Calculated properties

We ran rev-vdW-DF2 on conversion of surface-bound cyclo[CH(O)CH<sub>2</sub>CH<sub>2</sub>CHCHCH] to cyclo[CH(O)CH<sub>2</sub>CHCHCHCH] by O adatoms, with OH* as co-product, on Ru(10-15) and found that its C–H distance in the transition state, breaking bond is 1.44 Å, its d(H–O) at the transition state for the incipient bond is 1.15 Å, its magnitude of the imaginary frequency at the transition state in the rigid-slab approximation is 1127 1/cm, its transition-state net Bader charge of the adsorbate is -1.28 e and its change in forward activation energy on including zero-point energy is -0.16 eV.